Calculated properties

compound & case & theory & remark & log10 of the equilibrium constant at 25 °C \\
\hline
the aqueous equilibrium [WO4]²⁻ + C2H5NO2 ⇌ [WO3(C2H3NO2)]²⁻ + H2O & ligand, in any protonation state: acetohydroxamate & ωB97M-V/C-PCM//B3LYP-D4 with no outer waters & not checked against measurements, and ωB97M-V/SMD's mean absolute error on binding constants is 9.3 log units & 3.2 \\
ligand-exchange equilibrium [Ti(OH)$_{4}$(H$_{2}$O)$_{2}$] + NH$_{3}$ ⇌ [Ti(NH$_{3}$)(OH)$_{4}$(H$_{2}$O)] + H$_{2}$O in water & - & r2SCAN-D4/SMD//B3LYP-D4 with 12 explicit outer waters & not checked against measurements, and ωB97M-V/SMD's mean absolute error on binding constants is 2.5 log units; a structure keeps a stray imaginary mode & 3.6 \\
binding of C$_{2}$H$_{2}$O$_{4}$ to aqueous [Ge(C$_{2}$O$_{4}$)(OH)$_{3}$(H$_{2}$O)]⁻, giving [Ge(C$_{2}$O$_{4}$)$_{2}$(OH)(H$_{2}$O)]⁻ with release of 2 H$_{2}$O & ligand, in any protonation state: oxalate & ωB97M-V/SMD//B3LYP-D4 with 12 explicit outer waters plus a DLPNO-CCSD(T) correction found without them & not checked against measurements, and ωB97M-V/SMD's mean absolute error on binding constants is 2.5 log units & 5.7 \\
Zr(OH)$_{4}$(H$_{2}$O)$_{2}$ + C$_{4}$H$_{6}$O$_{4}$ = Zr(C$_{4}$H$_{4}$O$_{4}$)(OH)$_{2}$(H$_{2}$O)$_{2}$ + 2 H$_{2}$O (aqueous) & ligand, in any protonation state: succinate & LC-ωPBE-D3(BJ)/SMD//B3LYP-D4 with no outer waters & not checked against measurements, and ωB97M-V/SMD's mean absolute error on binding constants is 9.3 log units & 7.6 \\